Calculated properties

Within GGA-PBEsol, 1T-PtTe2 is found to have a mean density of states in a window of roughly ±0.2 eV centred on EF of 0.388 states/eV per atom and a mean magnitude of the group velocity on the Fermi surface of 5.602 10⁵ m/s. CaZn2O3 (P3m1) was studied in LDA, where its me* equals 0.28 m₀. HgCd7Se8 (Cm, #8) was studied in SevenNet-0 (machine-learned potential), where its shear modulus (VRH average) equals 11.93 GPa and its Young's modulus (Voigt–Reuss–Hill average) equals 32.81 GPa. Within PBE+D3(BJ), Hf3V2Te10 (P-3m1) is found to have a volume of 26 Å3/atom. InSc3Y4N8 (P2/m, #10) was studied in GGA-PBEsol, where its formation energy equals -1.7 eV per atom. Within optB86b-vdW, AlIn3O6 (R3, #146) is found to have a calculated Eg (direct) of 1.731 eV. Mg2GeSiN4 (Pc, #7) (strained +1.5% in shear between [100] and [010]) was studied in GGA-PBEsol, where its me* equals 0.30 m₀. VMnKO4 (Pnma, #62) was studied in PBE+U, where its cell length a equals 9.748 Å, its b equals 7.402 Å and its unit cell dimension c equals 5.636 Å.